rhombohedral CsNbF6 (R-3, #148)
functional: DFT-r2SCAN
bulk modulus divided by modulus of rigidity: 2.05
speed of sound (longitudinal): 2.46 km/s
speed of sound (transverse waves): 1.34 km/s
average acoustic velocity: 1.49 km/s
Debye temperature TD: 169 K
minimal lattice thermal conductivity (k_min): 0.41 W m-1 K-1

monoclinic BaCaSiO4 (P2_1/m, #11)
functional: DFT-r2SCAN
bulk modulus divided by modulus of rigidity: 2.63
speed of sound (longitudinal): 4.93 km/s
speed of sound (transverse waves): 2.48 km/s
average acoustic velocity: 2.78 km/s
Debye temperature TD: 335 K
minimal lattice thermal conductivity (k_min): 0.90 W m-1 K-1

Mg3Pd4Al7 (C2/m)
functional: DFT-r2SCAN
remark: metallic, and in good metals electrons carry most of the heat
bulk modulus divided by modulus of rigidity: 4.07
speed of sound (longitudinal): 5.26 km/s
speed of sound (transverse waves): 2.26 km/s
average acoustic velocity: 2.56 km/s
Debye temperature TD: 296 K
minimal lattice thermal conductivity (k_min): 0.82 W m-1 K-1

hexagonal Ca2NiCuAs2 (P-6m2, #187)
functional: DFT-r2SCAN
remark: metallic, and in good metals electrons carry most of the heat
bulk modulus divided by modulus of rigidity: 1.76
speed of sound (longitudinal): 5.19 km/s
speed of sound (transverse waves): 2.96 km/s
average acoustic velocity: 3.28 km/s
Debye temperature TD: 363 K
minimal lattice thermal conductivity (k_min): 0.85 W m-1 K-1

cubic Ca3LaBi3 (P2_13, #198)
functional: r2SCAN+rVV10
bulk modulus divided by modulus of rigidity: 1.67
speed of sound (longitudinal): 3.43 km/s
speed of sound (transverse waves): 1.98 km/s
average acoustic velocity: 2.20 km/s
Debye temperature TD: 205 K
minimal lattice thermal conductivity (k_min): 0.40 W m-1 K-1

triclinic Zn2V4O9 (P-1, #2)
functional: r2SCAN+U
bulk modulus divided by modulus of rigidity: 2.54
speed of sound (longitudinal): 7.68 km/s
speed of sound (transverse waves): 3.90 km/s
average acoustic velocity: 4.37 km/s
Debye temperature TD: 603 K
minimal lattice thermal conductivity (k_min): 1.8 W m-1 K-1

CaCu2Ge (P63/mmc)
functional: DFT-r2SCAN
remark: metallic, and in good metals electrons carry most of the heat
bulk modulus divided by modulus of rigidity: 1.76
speed of sound (longitudinal): 4.66 km/s
speed of sound (transverse waves): 2.65 km/s
average acoustic velocity: 2.94 km/s
Debye temperature TD: 332 K
minimal lattice thermal conductivity (k_min): 0.79 W m-1 K-1

Cu2BeGeTe4 (I-4)
functional: r2SCAN+rVV10
bulk modulus divided by modulus of rigidity: 1.91
speed of sound (longitudinal): 4.14 km/s
speed of sound (transverse waves): 2.30 km/s
average acoustic velocity: 2.56 km/s
Debye temperature TD: 260 K
minimal lattice thermal conductivity (k_min): 0.57 W m-1 K-1

monoclinic Ni2PtTe6 (C2/m, #12)
functional: r2SCAN+rVV10
remark: metallic, and in good metals electrons carry most of the heat
bulk modulus divided by modulus of rigidity: 1.84
speed of sound (longitudinal): 3.38 km/s
speed of sound (transverse waves): 1.89 km/s
average acoustic velocity: 2.11 km/s
Debye temperature TD: 219 K
minimal lattice thermal conductivity (k_min): 0.49 W m-1 K-1

MgCu5Zn4 (P4/mmm)
functional: DFT-r2SCAN
remark: metallic, and in good metals electrons carry most of the heat
bulk modulus divided by modulus of rigidity: 2.80
speed of sound (longitudinal): 4.72 km/s
speed of sound (transverse waves): 2.32 km/s
average acoustic velocity: 2.61 km/s
Debye temperature TD: 330 K
minimal lattice thermal conductivity (k_min): 0.94 W m-1 K-1

tetragonal MnFe3Ir12 (P4/mmm, #123)
functional: DFT-r2SCAN
remark: metallic, and in good metals electrons carry most of the heat
bulk modulus divided by modulus of rigidity: 1.81
speed of sound (longitudinal): 5.24 km/s
speed of sound (transverse waves): 2.96 km/s
average acoustic velocity: 3.29 km/s
Debye temperature TD: 408 K
minimal lattice thermal conductivity (k_min): 1.1 W m-1 K-1

orthorhombic Sr2CeS4 (Pbam, #55)
functional: r2SCAN+rVV10
bulk modulus divided by modulus of rigidity: 2.06
speed of sound (longitudinal): 4.74 km/s
speed of sound (transverse waves): 2.57 km/s
average acoustic velocity: 2.87 km/s
Debye temperature TD: 286 K
minimal lattice thermal conductivity (k_min): 0.62 W m-1 K-1

C4H12Cl2FeO4 (P21/c)
functional: r2SCAN+rVV10
bulk modulus divided by modulus of rigidity: 1.75
speed of sound (longitudinal): 4.06 km/s
speed of sound (transverse waves): 2.31 km/s
average acoustic velocity: 2.57 km/s
Debye temperature TD: 361 K
minimal lattice thermal conductivity (k_min): 1.1 W m-1 K-1

orthorhombic Ba2CaCu4O8 (Cmmm, #65)
functional: DFT-r2SCAN
remark: metallic, and in good metals electrons carry most of the heat
bulk modulus divided by modulus of rigidity: 2.59
speed of sound (longitudinal): 5.33 km/s
speed of sound (transverse waves): 2.69 km/s
average acoustic velocity: 3.02 km/s
Debye temperature TD: 378 K
minimal lattice thermal conductivity (k_min): 1.1 W m-1 K-1

tetragonal La3ScSn12 (P4/mmm, #123)
functional: DFT-r2SCAN
remark: metallic, and in good metals electrons carry most of the heat
bulk modulus divided by modulus of rigidity: 2.62
speed of sound (longitudinal): 3.53 km/s
speed of sound (transverse waves): 1.78 km/s
average acoustic velocity: 1.99 km/s
Debye temperature TD: 198 K
minimal lattice thermal conductivity (k_min): 0.44 W m-1 K-1

hexagonal ZrTiRh6 (P6_3/mmc, #194)
functional: DFT-r2SCAN
remark: metallic, and in good metals electrons carry most of the heat
bulk modulus divided by modulus of rigidity: 2.16
speed of sound (longitudinal): 5.98 km/s
speed of sound (transverse waves): 3.20 km/s
average acoustic velocity: 3.57 km/s
Debye temperature TD: 435 K
minimal lattice thermal conductivity (k_min): 1.2 W m-1 K-1